DFT results

(001) YRu<sub>4</sub>Sn<sub>6</sub> surface (I-42m), film 14.7 angstroms in thickness; DFT (PBEsol); WF 4.66 eV
BiAs3S6 (P21/m); PET-OMAD-S+D3(BJ) (machine-learned potential) (remark: without LO-TO splitting); highest Γ-point phonon frequency 328 cm⁻¹
InAl<sub>2</sub>AsSb<sub>2</sub> (Imm2); r2SCAN+SOC (remark: doubtful: it includes the strain energy of another functional's geometry); E<sub>form</sub> -0.34 eV per atom
TiSiO4 (P-421m), neutral O interstitial, 48-atom cell, from the pure elements; hybrid DFT (HSE06); defect formation energy 2.69 eV
Mg2WPd9 (P4/mmm); DFT (PBEsol); DOS within ~0.4 eV of E<sub>F</sub> 0.677 states/eV per atom
AgZnInSe3 (Cm), Hg substituting for In, 1 in 6; r2SCAN+rVV10; energy of substitution 1.59 eV
LaYAg<sub>2</sub> (Fm-3m), point defect Li<sub>Ag</sub>, site fraction 1/16; r2SCAN+D3(BJ)-ATM; DOS within ~0.4 eV of E<sub>F</sub> 0.851 states/eV per atom
MoAs<sub>2</sub> (C2/m); GAM; DOS within ~0.2 eV of E<sub>F</sub> 0.354 states/eV per atom
CrSi (P4/nmm), (101) surface, 10.3 Å film; SCAN+rVV10; WF 4.89 eV [expt.: CrSi (P213): work function = 3.47 eV (298 K)]
(110) Mn<sub>2</sub>As<sub>2</sub>O<sub>7</sub> surface (C2/m), film 10.4 angstroms in thickness; r2SCAN+rVV10 (remark: not the ground state); VBM depth below vacuum 5.67 eV
KBaTa<sub>2</sub>O<sub>6</sub> (Fm-3m), point defect K<sub>i</sub><sup>×</sup>, supercell size: 30 atoms, reference: pure elements; hybrid DFT (HSE06) (remark: doubtful: it includes the strain energy of another functional's geometry); defect formation energy 6.50 eV
(110) Pb<sub>4</sub>SSe<sub>2</sub>Te surface (P4/mmm), film 12.3 angstroms in thickness; DFT (r2SCAN); VBM depth below vacuum 4.42 eV
L12 TaIr<sub>3</sub>, point defect Sc<sub>Ta</sub>, site fraction 1/8; vdW-DF; DOS within ~0.4 eV of E<sub>F</sub> 0.491 states/eV per atom
Nb<sub>4</sub>V<sub>2</sub>CN<sub>5</sub> (P3m1), point defect O<sub>i</sub><sup>×</sup>, 48-site supercell; DFT (PBEsol); DOS within ~0.4 eV of E<sub>F</sub> 0.350 states/eV per atom
SrV3O7 (Pmmn), Cl substituting for O (2-fold site), 7.14% Cl; DFT (r2SCAN) (remark: doubtful: two programs disagree under PBEsol); net magnetic moment of the simulation cell (spin only) 7 Bohr magnetons; highest spin moment of any atom 1.591 Bohr magnetons
Sn<sub>3</sub>Si<sub>2</sub> (Imma); DFT (r2SCAN); DOS within ~0.4 eV of E<sub>F</sub> 0.083 states/eV per atom
(100) Sn<sub>2</sub>Te<sub>5</sub> surface (C2/m), film 17.5 angstroms in thickness; TM (remark: doubtful: it includes the strain energy of another functional's geometry); E<sub>surf</sub> 0.14 J/m²
RbK2Bi (P-6m2); DFT (PBEsol); bulk modulus 11 GPa
LaY<sub>2</sub>InO (P4/mmm), point defect B<sub>i</sub><sup>×</sup>, supercell size: 30 atoms, reference: pure elements; DFT (r2SCAN); defect formation energy 0.34 eV
cubic GaN, point defect W<sub>Ga</sub>, site fraction 1/16; DFT (r2SCAN); length of lattice vector a 4.530 angstrom; average of the 4 shortest interatomic distances from the doping site 2.011 angstrom; change in cell volume per atom 2.173 %
Ge<sub>5</sub>Si<sub>2</sub>C (Cmm2), point defect Ge<sub>i</sub><sup>×</sup>, 32-site supercell; r2SCAN+SOC; DOS within ~0.4 eV of E<sub>F</sub> 0.212 states/eV per atom
Pt<sub>2</sub>Si<sub>3</sub> (P6<sub>3</sub>/mmc), point defect W<sub>Si</sub> (4-fold site), site fraction 1/18; DFT (PBEsol); energy of substitution 2.71 eV
Ca<sub>3</sub>PBr<sub>2</sub>Cl (P4/mmm); LAK; CBM effective mass 0.45 m0
(0001) UPt<sub>3</sub> surface (P6<sub>3</sub>/mmc), film 9.9 angstroms in thickness; DFT (LDA) (remark: doubtful: it includes the strain energy of another functional's geometry); E<sub>surf</sub> 1.63 J/m²
CeCu2Si2 (cerium copper silicide), slab cut parallel to the (100) plane, ~8 Å thick, outermost Ce replaced by La; hybrid DFT (HSE06); DOS within ~0.2 eV of E<sub>F</sub> 0.419 states/eV per atom
(100) Sc<sub>5</sub>SeS<sub>5</sub> surface (C2/m), film 5.5 angstroms in thickness; DFT (PBEsol); WF 3.59 eV
orthorhombic LaTaO<sub>4</sub>, point defect Te<sub>Ta</sub>, site fraction 1/4; hybrid DFT (HSE06); length of lattice vector a 3.926 angstrom; length of lattice vector b 14.63 angstrom; unit-cell parameter c 5.685 angstrom; average of the 6 shortest interatomic distances from the doping site 2.042 angstrom; change in cell volume per atom -0.621 %
TiSi<sub>2</sub>NbC<sub>4</sub> (P3m1), point defect Nb<sub>Ti</sub><sup>×</sup>, 32-site supercell; DFT (r2SCAN); DOS within ~0.4 eV of E<sub>F</sub> 0.295 states/eV per atom
ZrRh8Sb2 (Immm); PET-OMAD-S (machine-learned potential) (remark: without LO-TO splitting); highest Γ-point phonon frequency 215 cm⁻¹
(100) AuZn<sub>5</sub> surface (P2<sub>1</sub>/m), film 7.7 angstroms in thickness; vdW-DF3-opt2; WF 4.61 eV
Na<sub>3</sub>BS<sub>3</sub> (C2/c), point defect V<sub>Na</sub><sup>×</sup> (site 1 of 2), supercell size: 28 atoms, reference: pure elements; r2SCAN+rVV10; defect formation energy 3.26 eV
TaNbGe (Pnma), Si substituting for Ge, 1 in 8; hybrid DFT (HSE06) (remark: doubtful: it includes the strain energy of another functional's geometry); energy of substitution -0.50 eV